## a 3-layer stack of InSe in AbbA CaaC AbbA stacking, sites lettered from the bottom, anions in capitals, in an applied vertical field D/ε0, positive upward, atoms held fixed, steps are vacuum above minus below, without the applied field's own drop
rev-vdW-DF2 results
remark: not checked against measurements
step in electrostatic potential at an applied E-field of -2 V nm⁻¹: -4482.5 mV
step in electrostatic potential at an applied E-field of -1 V nm⁻¹: -2239.7 mV
step in electrostatic potential at an applied E-field of -0.4 V nm⁻¹: -895.9 mV
step in electrostatic potential at an applied E-field of 0 V nm⁻¹: 0.0 mV
step in electrostatic potential at an applied E-field of 0.4 V nm⁻¹: 895.9 mV
step in electrostatic potential at an applied E-field of 1 V nm⁻¹: 2239.6 mV

## an α-In2Se3-type monolayer of In2S3 in its polar form, the polar form is taken with its fourfold metal below and sixfold above, in an applied vertical field D/ε0, positive upward, atoms held fixed, steps are vacuum above minus below, without the applied field's own drop
GGA-PBEsol results
remark: not checked against measurements
step in electrostatic potential at an applied E-field of -2 V nm⁻¹: -3056.0 mV
step in electrostatic potential at an applied E-field of -1 V nm⁻¹: -2278.0 mV
step in electrostatic potential at an applied E-field of -0.4 V nm⁻¹: -1811.0 mV
step in electrostatic potential at an applied E-field of 0 V nm⁻¹: -1499.6 mV
step in electrostatic potential at an applied E-field of 0.4 V nm⁻¹: -1188.2 mV
step in electrostatic potential at an applied E-field of 1 V nm⁻¹: -720.7 mV

## 4-layer WS₂ with AbA BcB CaC AbA stacking, stacking order: bottom → top, anions: uppercase, applied field: D/ε0 out of plane, positive direction: up, geometry: fixed, step: top vacuum − bottom vacuum, bare field drop: excluded
rev-vdW-DF2 results
remark: not checked against measurements
step in electrostatic potential at an applied E-field of -2 V nm⁻¹: -4343.6 mV
step in electrostatic potential at an applied E-field of -1 V nm⁻¹: -2263.4 mV
step in electrostatic potential at an applied E-field of -0.4 V nm⁻¹: -1015.3 mV
step in electrostatic potential at an applied E-field of 0 V nm⁻¹: -183.2 mV
step in electrostatic potential at an applied E-field of 0.4 V nm⁻¹: 648.9 mV
step in electrostatic potential at an applied E-field of 1 V nm⁻¹: 1896.8 mV

## a 3-layer stack of BN in Ab Bc Ab stacking, sites lettered from the bottom, anions in capitals, in an applied vertical field D/ε0, positive upward, atoms held fixed, steps are vacuum above minus below, without the applied field's own drop
HSE06 on r²SCAN+rVV10 geometries results
remark: not checked against measurements
step in electrostatic potential at an applied E-field of -2 V nm⁻¹: -1210.4 mV
step in electrostatic potential at an applied E-field of 0 V nm⁻¹: 0.0 mV
step in electrostatic potential at an applied E-field of 2 V nm⁻¹: 1210.4 mV

## a 4-layer stack of WSe2 in AbA BcB AbA BcB stacking, sites lettered from the bottom, anions in capitals, in an applied vertical field D/ε0, positive upward, atoms held fixed, steps are vacuum above minus below, without the applied field's own drop
HSE06 on r²SCAN+rVV10 geometries results
remark: not checked against measurements
step in electrostatic potential at an applied E-field of -2 V nm⁻¹: -4448.5 mV
step in electrostatic potential at an applied E-field of 0 V nm⁻¹: -44.2 mV
step in electrostatic potential at an applied E-field of 2 V nm⁻¹: 4359.9 mV

## WSe₂ monolayer covered by a parallel-oriented MoSe₂ monolayer in AbA BcB registry, sites lettered from the bottom, anions in capitals, strained to a common lattice, in an applied vertical field D/ε0, positive upward, atoms held fixed, steps are vacuum above minus below, without the applied field's own drop
rev-vdW-DF2 results
remark: not checked against measurements
step in electrostatic potential at an applied E-field of -2 V nm⁻¹: -2366.0 mV
step in electrostatic potential at an applied E-field of -1 V nm⁻¹: -1229.9 mV
step in electrostatic potential at an applied E-field of -0.4 V nm⁻¹: -548.3 mV
step in electrostatic potential at an applied E-field of 0 V nm⁻¹: -94.3 mV
step in electrostatic potential at an applied E-field of 0.4 V nm⁻¹: 359.9 mV
step in electrostatic potential at an applied E-field of 1 V nm⁻¹: 1041.0 mV

## 4L-MoSe₂ in the AbA-BcB-AbA-BcB configuration, stacking order: bottom → top, anions: uppercase, applied field: D/ε0 out of plane, positive direction: up, geometry: fixed, step: top vacuum − bottom vacuum, bare field drop: excluded
r²SCAN+rVV10 results
remark: not checked against measurements
step in electrostatic potential at an applied E-field of -2 V nm⁻¹: -4518.1 mV
step in electrostatic potential at an applied E-field of -1 V nm⁻¹: -2282.8 mV
step in electrostatic potential at an applied E-field of -0.4 V nm⁻¹: -942.2 mV
step in electrostatic potential at an applied E-field of 0 V nm⁻¹: -48.3 mV
step in electrostatic potential at an applied E-field of 0.4 V nm⁻¹: 845.5 mV
step in electrostatic potential at an applied E-field of 1 V nm⁻¹: 2186.1 mV

## a bilayer of MoSSe (S-Mo-Se from the bottom) on MoSSe (Se-Mo-S from the bottom) in AbA BcB stacking, sites lettered from the bottom, anions in capitals, in an applied vertical field D/ε0, positive upward, atoms held fixed, steps are vacuum above minus below, without the applied field's own drop
DFT-LDA results
remark: not checked against measurements
step in electrostatic potential at an applied E-field of -2 V nm⁻¹: -2267.8 mV
step in electrostatic potential at an applied E-field of -1 V nm⁻¹: -1184.4 mV
step in electrostatic potential at an applied E-field of -0.4 V nm⁻¹: -534.5 mV
step in electrostatic potential at an applied E-field of 0 V nm⁻¹: -101.1 mV
step in electrostatic potential at an applied E-field of 0.4 V nm⁻¹: 332.3 mV
step in electrostatic potential at an applied E-field of 1 V nm⁻¹: 982.1 mV

## CuInP2S6-type monolayer of CuInP2Se6 in its polar form, the polar form is taken with its dipole pointing up, in an applied vertical field D/ε0, positive upward, atoms held fixed, steps are vacuum above minus below, without the applied field's own drop
GGA-PBEsol results
remark: not checked against measurements
step in electrostatic potential at an applied E-field of -2 V nm⁻¹: -796.4 mV
step in electrostatic potential at an applied E-field of -1 V nm⁻¹: -240.1 mV
step in electrostatic potential at an applied E-field of -0.4 V nm⁻¹: 93.7 mV
step in electrostatic potential at an applied E-field of 0 V nm⁻¹: 316.1 mV
step in electrostatic potential at an applied E-field of 0.4 V nm⁻¹: 538.6 mV
step in electrostatic potential at an applied E-field of 1 V nm⁻¹: 872.3 mV